DFT results

Crystal	Space group	System	Functional	Remark	Change in net spin moment caused by a single vacancy [Bohr magnetons]
tetragonal NaNdTiO4	P-421m	neutral O vacancy	DFT (r2SCAN)	4f moments left out	0.00
orthorhombic BaPdS2	Cmcm	neutral S vacancy	DFT (r2SCAN)	-	0.00
Tl6Si2O7	P-3	neutral O vacancy	r2SCAN+rVV10	-	0.00
BaSbTe3	P212121	neutral Te vacancy	r2SCAN+rVV10	-	0.00
Sc2MnFe3	R-3m	neutral Fe vacancy	DFT (r2SCAN)	-	0.42
rhombohedral Sc2In2N	R-3m	neutral N vacancy	DFT (r2SCAN)	-	0.00
monoclinic Cu2ZnIn2S5	Cm	neutral S vacancy	DFT (r2SCAN)	-	0.00
tetragonal TaWN	P4/nmm	neutral N vacancy	DFT (r2SCAN)	-	0.00
Mn4OF6	P42/nmc	neutral Mn vacancy	r2SCAN+U	-	3
rhombohedral La6Ir3Pt	R3	neutral Ir vacancy	DFT (r2SCAN)	-	0.01
tetragonal CaCu2O2	I41/amd	neutral O vacancy	DFT (r2SCAN)	-	0.00
monoclinic aluminum orthoniobate	C2/m	neutral O vacancy	r2SCAN+rVV10	-	0.00
tetragonal CaSnSe2	I41/amd	neutral Se vacancy	r2SCAN+rVV10	-	0.00
rhombohedral Tl6PbI8	R-3	neutral I vacancy	r2SCAN+rVV10	-	1
rhombohedral Sc4ZrN4	R-3m	neutral N vacancy	DFT (r2SCAN)	-	0.00
monoclinic In2Ga4O9	C2/m	neutral Ga vacancy	DFT (r2SCAN)	-	1
Ti5Al2CN2	R-3m	neutral N vacancy	DFT (r2SCAN)	-	0.00
monoclinic CrRh5	C2/m	neutral Rh vacancy	DFT (r2SCAN)	-	0.69
Sc6Rh2Al	Immm	neutral Sc vacancy	DFT (r2SCAN)	-	0.00
tetragonal Al2GeTe	I-42d	neutral Te vacancy	r2SCANh	-	0.00
orthorhombic LiNdGeO4	Pbcn	neutral O vacancy	hybrid DFT (HSE06)	4f moments left out	0.00
Li2CaSiO4	I-42m	neutral O vacancy	DFT (r2SCAN)	-	0.00
orthorhombic praseodymium scandium oxide	-	neutral O vacancy	DFT (r2SCAN)	4f moments left out	0.00
rhombohedral YAgTe2	R-3m	neutral Ag vacancy	r2SCAN+rVV10	-	0.00